Crystal, Space group, System, Method, Remark, Isotropic hyperfine parameter a(⁶⁹Ga) [MHz], Axial hyperfine coupling constant b of ⁶⁹Ga (with A∥ = a + 2b) [MHz]
hexagonal GaN, -, "complex of a substitutional Fe impurity at the Ga site and a substitutional Zn impurity at the Ga site (Fe_{Ga}–Zn_{Ga}), charge -1, spin 5/2, about Cs symmetry, nucleus: Ga with 4 N at 1.91 to 1.96 Å, 3.19 Å from the atom with the most spin, mean of 2 alike", r2SCAN on HSE06 geometries, the isotropic part lacks core polarization; in a test radical the isotropic part was over 25% off the all-electron value, 6.88, 0.91
zinc-blende GaAs, "F4̄3m, No. 216", "substitutional Co impurity at the Ga site (Co_{Ga}), charge -1, spin 3/2, about Td symmetry, nucleus: Ga with 4 As at 2.45 to 2.46 Å, 6.92 Å from the atom with the most spin, mean of 12 alike", r2SCAN on HSE06 geometries, the isotropic part lacks core polarization; in a test radical the isotropic part was over 25% off the all-electron value, 1.23, 0.09
β-Ga₂O₃, -, "complex of a substitutional Hf impurity at the Ga site and the Ga vacancy (Hf_{Ga}–V_{Ga}), charge -1, spin 1/2, on the Ga site with 4 O at a mean 1.84 Å and the Ga site with 4 O at a mean 1.84 Å, about Cs symmetry, nucleus: Ga with 6 O at 1.93 to 2.11 Å, 1.99 Å from the atom with the most spin, mean of 2 alike", PBEsol on HSE06 geometries, this charge is never the stable one; the isotropic part lacks core polarization, -90.3, -0.49
alpha-quartz SiO₂, "P3₂21, No. 154", "complex of a substitutional As impurity at the Si site and a substitutional Ga impurity at the Si site (As_{Si}–Ga_{Si}), charge +1, spin 1/2, about C1 symmetry, nucleus: Ga with 4 O at 1.75 to 1.94 Å, part of the defect, 1.94 Å from the atom with the most spin", r2SCAN on HSE06 geometries, "HSE06, which gave the structure, may spread the hole too far; the isotropic part lacks core polarization; in a test radical the isotropic part was over 25% off the all-electron value", -66.7, -1.31
rock-salt MgO, -, "complex of a substitutional Ga impurity at the Mg site and a substitutional Ga impurity at the Mg site (Ga_{Mg}–Ga_{Mg}), charge -1, spin 1/2, about C2h symmetry, nucleus: Ga with 5 O at 2.13 to 2.44 Å, part of the defect and with the most spin, mean of 2 alike", r2SCAN on HSE06 geometries, this charge is never the stable one; the isotropic part lacks core polarization; in a test radical the isotropic part was over 25% off the all-electron value, 5173, 11.4
monoclinic ZrO₂, -, "complex of a substitutional Cl impurity at the O site and a substitutional Ga impurity at the Zr site (Cl_{O}–Ga_{Zr}), charge -1, spin 1/2, on the O site with 3 Zr at a mean 2.09 Å, about C1 symmetry, nucleus: Ga with 5 O at 1.90 to 2.11 Å and 1 Cl at 2.34 Å, part of the defect, 4.63 Å from the atom with the most spin", HSE06 hybrid DFT, this charge is never the stable one; the isotropic part lacks core polarization, 1.61, -0.09
InGaZnO4 (indium gallium zinc oxide), P2/m, "Tc replacing Ga, Ga and Zn ordered in rows, charge +1, spin 3/2, about Cs symmetry, nucleus: Ga with 4 O at 1.88 to 1.91 Å, 3.2 Å from the atom with the most spin", r2SCAN on HSE06 geometries, the isotropic part lacks core polarization; in a test radical the isotropic part was over 25% off the all-electron value, 41.2, 1.53
α-Al₂O₃, -, "complex of a substitutional Ga impurity at the Al site and a native O interstitial (Ga_{Al}–Oᵢ), charge +1, spin 1/2, about C1 symmetry, nucleus: Ga with 5 O at 1.82 to 2.07 Å, part of the defect, 2.5 Å from the atom with the most spin", PBEsol on HSE06 geometries, the isotropic part lacks core polarization, -9.36, -0.63
zinc-blende GaP, F-43m, "W on Ga's site, charge +1, spin 1, about Td symmetry, nucleus: Ga with 4 P at 2.36 to 2.37 Å, 7.71 Å from the atom with the most spin, mean of 12 alike", r2SCAN on HSE06 geometries, the isotropic part lacks core polarization; in a test radical the isotropic part was over 25% off the all-electron value, 2.56, 0.25